Task: estimate the HSE06 ΔSCF on r²SCAN+rVV10 geometries result for a surface Si atom (bonded to 3 N, and to O of the adsorbate; 1.7 Å below the adsorbate-free surface's top heavy atom) beside reacted O3 (split into O (on N) and O2 (on Si)) on a-Si3N4 terminated by F (4.3 nm⁻²) and NH (4.3 nm⁻²) (coverage 0.86 per nm²) (remark: its lab check passed, but had no case like this; one small patch, and a learned potential made the glass; the surface is metastable, as it has a lower form; other products may be lower).
Answer: Si 2p3/2 binding energy (referenced to the vacuum level of the adsorbate-free surface, calibrated to one measured line) 107.20 eV and Si 2p3/2 CLS relative to the substrate component 0.11 eV

Q: What does HSE06 ΔSCF on r²SCAN+rVV10 geometries give for a surface Si atom (bonded to 5 Si; 1.1 Å below the adsorbate-free surface's top heavy atom) beside reacted AlMe3 (split into C2H6Al (on Si) and CH3 (on Si)) on clean Si(111)-(2×2) adatom–rest-atom surface (coverage 0.65 per nm²) (remark: its lab check passed, but had no case like this; the real surface's full reconstruction is left out; other products may be lower)?
A: The Si 2p3/2 binding energy (referenced to the vacuum level of the adsorbate-free surface, calibrated to one measured line) is 104.71 eV and the Si 2p3/2 CLS relative to the substrate component is 0.61 eV.